{"formula": "α-alumina", "case": "point defect Au_Al, charge +2", "xc": "r2SCAN meta-GGA", "Au displacement from the ideal lattice site [Å]": 0.07}